At the AK13 level, CrGaO₆V₂ in R3, no. 146 shows a largest spin moment on one atom of 2.827 μB.

According to r2SCAN, Al₅Co₆Ga in Cmmm, no. 65 has a volume of 11.3 Å³ per atom.

According to SOGGA, K3BP2 in C2/c has a theoretical widest gap near the Fermi level of 1.588 eV and a theoretical gap between filled and empty levels of 1.588 eV.

At the r2SCAN+rVV10 level, F substituting for O in Cs2MoOBr5 in I4mm (1 in 4) shows a net spin moment of the cell of 5 μB and a largest spin moment on one atom of 1.207 μB.

At the r2SCAN level, the HfIn₄Zr₅(110) surface in P4/mmm, no. 123 (slab thickness = 8.8 Å) shows a density of states within about 0.2 eV of the Fermi level of 1.057 states/eV per atom.

At the r2SCAN+rVV10 level, a neutral Ti vacancy in CaPbTi2O6 in Amm2 (30-atom cell, from the pure elements) shows a formation energy of 13.73 eV.

At the HISS level, the CuLa₃(100) surface in Imm2, no. 44 (slab thickness = 3.6 Å) shows a density of states within about 0.2 eV of the Fermi level of 0.845 states/eV per atom.

According to LDA, the neutral Ga vacancy (V(Ga)) (next to 3 P and 1 Sb) in Ga₂In₄P₃Sb₃ in P1, no. 1 (36-site supercell, all Δμ = 0 relative to the elemental phases) (remark: doubtful: it includes the strain energy of another functional's geometry) has a formation energy of 2.15 eV.

According to LDA, the CsNaTe(100) surface in P4/nmm, no. 129 (slab thickness = 5.2 Å) has an electron affinity of 1.52 eV.

According to MACE-MPA-0 (machine-learned potential), Ti5Cr in Cmmm (remark: without LO-TO splitting) has a highest zone-center phonon of 240 cm⁻¹.

According to PBEsol+D3(BJ), a 2D form of BiInS has an ionization energy of 4.74 eV.

At the MVS level, Ag₄Ca₅Pd in P4/mmm, no. 123 shows a density of states within about 0.2 eV of the Fermi level of 0.617 states/eV per atom.

According to r2SCAN+D4, a Ba substitutional on K (Ba(K)) (site 1 of 2) in BiI₆K₂Rb in R3, no. 146 (sublattice concentration 1/8) (remark: doubtful: it includes the strain energy of another functional's geometry) has a substitution energy of -0.51 eV.

At the HSE06 level, a (101) slab of AuTa (~12 Å thick ({111} of the parent cubic lattice), outermost Ta replaced by Nb) shows a work function of 4.51 eV.

According to optB88-vdW, a Hf substitutional on Sc (Hf(Sc)) (site 1 of 3) in AlIn₃N₇Sc₃ in R3m, no. 160 (sublattice concentration 1/9) (remark: doubtful: it includes the strain energy of another functional's geometry) has a substitution energy of 0.23 eV.

At the PBEsol level, GaNiY in Pnma, no. 62 shows a volume of 17.3 Å³ per atom.